## EuK2P2S7 (C2, No. 5)
r²SCAN+rVV10 results
mean K Bader volume: 21.5 Å³
mean Eu Bader volume: 18.2 Å³
mean P Bader volume: 10.1 Å³
mean S Bader volume: 31.5 Å³

## RbSrScCl6 (P-31c)
r²SCAN+rVV10 results
mean Rb Bader volume: 28.9 Å³
mean Sr Bader volume: 19.1 Å³
mean Sc Bader volume: 9.6 Å³
mean Cl Bader volume: 36.4 Å³

## As2InSr2 (Cmc21, No. 36)
r²SCAN+rVV10 results
mean Sr Bader volume: 21.5 Å³
mean In Bader volume: 26.7 Å³
mean As Bader volume: 41.1 Å³

## In2Rh2Sn (P4/mbm, No. 127)
r2SCAN results
mean Rh Bader volume: 19.1 Å³
mean In Bader volume: 17.4 Å³
mean Sn Bader volume: 20.4 Å³

## VZn5 (Cmmm)
r2SCAN results
mean V Bader volume: 12.0 Å³
mean Zn Bader volume: 14.4 Å³

## CoH4Y (Cmcm, No. 63)
r2SCAN results
mean Y Bader volume: 13.7 Å³
mean Co Bader volume: 11.7 Å³
mean H Bader volume: 6.0 Å³

## Cd2NdPd (Cmcm, No. 63)
r2SCAN results
mean Nd Bader volume: 21.4 Å³
mean Pd Bader volume: 22.2 Å³
mean Cd Bader volume: 23.1 Å³

## K3InO3 (P-1)
r2SCAN results
mean K Bader volume: 21.0 Å³
mean In Bader volume: 17.8 Å³
mean O Bader volume: 19.9 Å³

## BaCdPSbYb (Cmc21, No. 36)
r²SCAN+rVV10 results
mean Ba Bader volume: 29.2 Å³
mean Yb Bader volume: 17.5 Å³
mean Cd Bader volume: 22.4 Å³
mean Sb Bader volume: 43.9 Å³
mean P Bader volume: 31.4 Å³

## CsReCl6 (R-3)
r²SCAN+rVV10 results
mean Cs Bader volume: 35.3 Å³
mean Re Bader volume: 12.4 Å³
mean Cl Bader volume: 28.0 Å³

## Au2SnTe3 (Imm2, No. 44)
r²SCAN+rVV10 results
mean Au Bader volume: 29.3 Å³
mean Sn Bader volume: 27.7 Å³
mean Te Bader volume: 35.3 Å³

## La5Ir6In11 (Cmmm)
r2SCAN results
mean La Bader volume: 22.6 Å³
mean Ir Bader volume: 25.0 Å³
mean In Bader volume: 22.5 Å³

## BrRb3S (Pnma, No. 62)
r²SCAN+rVV10 results
mean Rb Bader volume: 30.8 Å³
mean S Bader volume: 46.1 Å³
mean Br Bader volume: 48.4 Å³

## Ni2Se4W (I-42m, No. 121)
r²SCAN+rVV10 results
mean Ni Bader volume: 13.6 Å³
mean W Bader volume: 16.1 Å³
mean Se Bader volume: 28.7 Å³

## Ba2Cu3NaO6 (Fmmm, No. 69)
r2SCAN results
mean Na Bader volume: 7.6 Å³
mean Ba Bader volume: 23.7 Å³
mean Cu Bader volume: 11.4 Å³
mean O Bader volume: 13.9 Å³

## Al4LaPd2 (Pnma, No. 62)
r2SCAN results
mean La Bader volume: 23.4 Å³
mean Pd Bader volume: 31.0 Å³
mean Al Bader volume: 11.6 Å³